formula	space group	system	functional	remark	isotropic hyperfine parameter a(⁶⁹Ga) [MHz]	anisotropic part (A∥ − a<sub>iso</sub>)/2 of the ⁶⁹Ga hyperfine interaction [MHz]
wurtzite GaN	P63mc	Li on Ga's site next to Mn on Ga's site, charge +1, spin 1/2, about Cs symmetry, nucleus: Ga with 4 N at 1.92 to 2.03 Å, 3.2 Å from the atom with the most spin, mean of 2 alike	DD-PBE0 on HSE06 geometries	the ground state is unsure; may not be the lowest state of this charge; may be spin-contaminated; the isotropic part lacks core polarization	50.7	4.12